First-principles data

## monoclinic zirconium oxide, Si substitutional on Zr neighboring a Si substitutional on Zr (Si_Zr–Si_Zr), charge -1, spin 1/2, about C1 symmetry, nucleus: Zr with 7 O at 2.03 to 2.31 Å, 5.79 Å from the atom with the most spin
r2SCAN on HSE06 geometries results
remark: not checked against measurements; this charge is never the stable one
e²qQ/h (⁹¹Zr): -26.2 MHz